Computed values

HSE06 on r2SCAN geometries run on amorphous InGaZnO4 (cooled at 270 K/ps), Zn atom (bonded to 5 O; to 4 O without the defect; 2.40 Å from the defect) at interstitial H (charge -1; as a hydroxyl; nearest metals Zn at 2.4 Å, Zn at 2.5 Å, In at 2.7 Å, In at 2.8 Å and Ga at 3.2 Å) (remark: such values missed their lab check; a learned potential made the glass; metals trap two of the electrons, and in HSE06 such forms are almost never as stable as charge +1) finished: nuclear quadrupole coupling constant C_Q of ⁶⁷Zn = 19.3 MHz